Calculated properties

According to PBEsol on HSE06 bands+SOC, Sc3InN4 in Pmmm (remark: doubtful) has a μh (300 K, perpendicular to the strained plane) of 197.4 cm²/(V s). According to PBEsol on HSE06 bands+SOC, HfSnS4 in P-3m1 ((0001) in-plane biaxial strain of +0.5%) (remark: doubtful) has a μh (300 K, perpendicular to the strained plane) of 29.09 cm²/(V s). According to PBEsol on HSE06 bands+SOC, GaBP2 in R3m ((10-10) in-plane biaxial strain of +0.5%) (remark: doubtful) has a μh (300 K, perpendicular to the strained plane) of 1081 cm²/(V s). According to PBEsol on HSE06 bands+SOC, B4N3P in Cm ((001) in-plane biaxial strain of -0.5%) (remark: doubtful) has a μh (300 K, perpendicular to the strained plane) of 246.1 cm²/(V s).